DFT results

[DD-PBE0 on HSE06 geometries] silicon, beryllium interstitial (Be_i), charge +1, spin 1/2, about D3d symmetry, nucleus: Si with 4 Si at 2.35 to 2.36 Å, 3.56 Å from the atom with the most spin, mean of 6 alike: spin-up minus spin-down electron count in the atom's Voronoi cell = 0.021 electrons
[r²SCAN on HSE06 geometries] 4H-silicon carbide (P6_3mc), ruthenium interstitial (Ru_i), 4H polytype, charge -1, spin 1/2, about C1 symmetry, nucleus: C with 4 Si at 1.80 to 2.02 Å and 1 Ru at 2.17 Å, 2.17 Å from the atom with the most spin: spin-up minus spin-down electron count in the atom's Voronoi cell = 0.043 electrons